[DFT-r2SCAN] Mg5S3SeTe (space group Imm2, orthorhombic), shear strain of +4.5% between the [100] and [010] directions: strain energy = 1.964 meV/atom, shear stress component = 0.553 GPa
[DFT-PBEsol] InGa2AsSb2 (space group Imm2, orthorhombic), +4.5% uniaxial deformation along [001]: strain energy = 10.07 meV/atom, σ (uniaxial, tension positive) = 2.607 GPa
[rVV10] HfTeSe (space group C2/m, monoclinic), (100) biaxial strain, ε_∥ = +1.5%, ε_⊥ = 0: strain energy = 4.028 meV/atom, half-trace of the in-plane stress tensor (compression negative) = 1.499 GPa
[DFT-HSE06] Ga2At3 (space group I41/amd, tetragonal), (110) biaxial strain, ε_∥ = +1.5%, ε_⊥ = 0: strain energy = 1.944 meV/atom, half-trace of the in-plane stress tensor (compression negative) = 0.525 GPa
[MACE-MPA-0 (machine-learned potential)] Li2KRbSe2 (space group P4mm, tetragonal), (110)-plane biaxial strain: +1.5%: strain energy = 1.652 meV/atom, half-trace of the in-plane stress tensor (compression negative) = 0.660 GPa
[r²SCAN+rVV10] GaPOS3 (space group P1, triclinic), -2.4% uniaxial deformation along [001]: strain energy = 1.116 meV/atom, σ (uniaxial, tension positive) = -0.719 GPa
[PET-MAD-S 1.6 (machine-learned potential)] PtSrGe3 (space group I4mm, tetragonal), +3.6% uniaxial deformation along [001]: strain energy = 7.797 meV/atom, σ (uniaxial, tension positive) = 3.358 GPa
[PET-OMat-S (machine-learned potential)] hexagonal SnPt, (0001)-plane biaxial strain: +1.5%: strain energy = 6.314 meV/atom, half-trace of the in-plane stress tensor (compression negative) = 3.072 GPa
[WC] Cd2Mg2SSe3 (space group P3m1, trigonal), (11-20) biaxial strain, ε_∥ = +2%, ε_⊥ = 0: strain energy = 6.678 meV/atom, half-trace of the in-plane stress tensor (compression negative) = 2.137 GPa
[N12] InHg2CuTe4 (space group Cm, monoclinic), (010)-plane biaxial strain: +3.6%: strain energy = 17.09 meV/atom, half-trace of the in-plane stress tensor (compression negative) = 2.375 GPa
[MS0] NaSbSe2 (space group R-3m, rhombohedral), (11-20)-plane biaxial strain: -1.5%: strain energy = 3.688 meV/atom, half-trace of the in-plane stress tensor (compression negative) = -1.362 GPa
[AM05] SnCa3Se4 (space group P4/mmm, tetragonal), (001)-plane biaxial strain: -0.8%: strain energy = 1.446 meV/atom, half-trace of the in-plane stress tensor (compression negative) = -1.132 GPa
[vdW-DF3-opt2] Ge3Si (space group Pmma, orthorhombic), (010)-plane biaxial strain: +1.5%: strain energy = 4.351 meV/atom, half-trace of the in-plane stress tensor (compression negative) = 2.137 GPa
[SevenNet-0+D3(BJ) (machine-learned potential)] wurtzite-derived Zn2PN3, (010)-plane biaxial strain: +1%: strain energy = 1.976 meV/atom, half-trace of the in-plane stress tensor (compression negative) = 2.988 GPa
[r²SCAN+D3(BJ)] CsH2N (space group Cm, monoclinic), (100)-plane biaxial strain: +2%: strain energy = 1.044 meV/atom, half-trace of the in-plane stress tensor (compression negative) = 0.458 GPa
[rVV10] InBi3S6 (space group R3m, rhombohedral), (0001)-plane biaxial strain: +4.5%: strain energy = 29.50 meV/atom, half-trace of the in-plane stress tensor (compression negative) = 3.889 GPa
[MACE-MPA-0 (machine-learned potential)] In2ScYN4 (space group C2/m, monoclinic), (001)-plane biaxial strain: +1.2%: strain energy = 2.660 meV/atom, half-trace of the in-plane stress tensor (compression negative) = 2.652 GPa
[GFN1-xTB (tight binding)] wurtzite gallium monophosphide (space group P63mc, hexagonal), (10-10)-plane biaxial strain: -0.75%: strain energy = 1.150 meV/atom, half-trace of the in-plane stress tensor (compression negative) = -1.102 GPa
[WC] MgZn2O3 (space group I4/mmm), +2.25% biaxial strain in the (001) plane: strain energy = 8.461 meV/atom, half-trace of the in-plane stress tensor (compression negative) = 5.866 GPa
[PET-OMAD-S (machine-learned potential)] Al2GaB2P5 (space group Cm), +4.5% uniaxial strain along [010]: strain energy = 14.95 meV/atom, σ (uniaxial, tension positive) = 6.389 GPa
[DFT-r2SCAN] ottemannite (Sn2S3) (space group Pnma), +0.5% uniaxial strain along [010]: strain energy = 0.145 meV/atom, σ (uniaxial, tension positive) = 0.374 GPa
[DFT-r2SCAN] CaRbSbI6 (space group P312, trigonal), (0001) biaxial strain, ε_∥ = +1.5%, ε_⊥ = 0: strain energy = 2.068 meV/atom, half-trace of the in-plane stress tensor (compression negative) = 0.440 GPa
[PET-OMAD-S (machine-learned potential)] Al3InN4 (space group Pm, monoclinic), (010)-plane biaxial strain: -1%: strain energy = 2.653 meV/atom, half-trace of the in-plane stress tensor (compression negative) = -3.563 GPa
[DFT-PBEsol] ZrSi2C3 (space group Imm2, orthorhombic), (100)-plane biaxial strain: -1.2%: strain energy = 5.052 meV/atom, half-trace of the in-plane stress tensor (compression negative) = -5.584 GPa